Simulation summary

According to r²SCAN+rVV10, rocksalt AlN co-doped with 8.33% Mg on the cation sublattice and 8.33% O on the anion sublattice (relaxed lattice parameters and positions (zero stress), one Al$_{44}$Mg$_4$N$_{44}$O$_4$ SQS, no configurational averaging) has an effective coordination number of O of 5.9 and a mean bond length of O of 2.064 Å.
At the r²SCAN+rVV10 level, P42/nmc tetragonal Hf$_{0.5}$Zr$_{0.5}$O$_2$ containing 6.25% carbon on the metal sites (relaxed lattice parameters and positions (zero stress), one Hf$_{15}$Zr$_{15}$C$_2$O$_{64}$ SQS, no configurational averaging) (remark: the tetragonal cell is distorted, and is tetragonal only on average) shows an effective coordination number of O of 3.1 and a mean bond length of O of 2.053 Å.
At the r²SCAN+rVV10 level, monoclinic HfO$_2$ of space group P21/c doped with La (6.25% of cation sites) and Y (6.25% of cation sites), compensated by vacancies on 3.12% of O sites (relaxed lattice parameters and positions (zero stress), one Hf$_{28}$La$_2$Y$_2$O$_{62}$ SQS, no configurational averaging) shows an effective coordination number of O of 3.3 and a mean bond length of O of 2.134 Å.
At the r²SCAN+rVV10 level, antipolar orthorhombic (Pbca) Hf$_{0.5}$Zr$_{0.5}$O$_2$ doped with 37.5 cat.% Ti (relaxed lattice parameters and positions (zero stress), one Ti$_{12}$Hf$_{10}$Zr$_{10}$O$_{64}$ SQS, no configurational averaging) shows an effective coordination number of O of 3.3 and a mean bond length of O of 2.081 Å.
According to r²SCAN+rVV10, gadolinium-doped Hf$_{0.5}$Zr$_{0.5}$O$_2$, antipolar orthorhombic phase (Pbca), 6.25% of cation sites doped, 1.56% of oxygen sites vacant as compensation (epitaxial constraint: polar phase (001), biaxial strain -3%, orientation of lowest energy for this phase, 1 SQS, Hf$_{15}$Zr$_{15}$Gd$_2$O$_{63}$) has an effective coordination number of O of 3.4 and a mean bond length of O of 2.136 Å.
According to r²SCAN+rVV10, antipolar orthorhombic (Pbca) Hf$_{0.5}$Zr$_{0.5}$O$_2$ doped with 6.25 cat.% Si (relaxed lattice parameters and positions (zero stress), one Hf$_{15}$Zr$_{15}$Si$_2$O$_{64}$ SQS, no configurational averaging) has an effective coordination number of O of 3.2 and a mean bond length of O of 2.092 Å.
At the r²SCAN+rVV10 level, gallium-doped Hf$_{0.5}$Zr$_{0.5}$O$_2$ in the polar Pca2_1 phase, Ga on 6.25% of cation sites with compensating V_O on 1.56% of O sites (epitaxial constraint: polar phase (001), biaxial strain -1%, orientation of lowest energy for this phase, 1 SQS, Hf$_{15}$Zr$_{15}$Ga$_2$O$_{63}$) shows an effective coordination number of O of 3.4 and a mean bond length of O of 2.116 Å.
At the r²SCAN+rVV10 level, P42/nmc tetragonal ZrO$_2$ containing 6.25% lanthanum and 3.12% molybdenum on the metal sites (relaxed lattice parameters and positions (zero stress), one Zr$_{29}$La$_2$MoO$_{64}$ SQS, no configurational averaging) shows an effective coordination number of O of 3.2 and a mean bond length of O of 2.144 Å.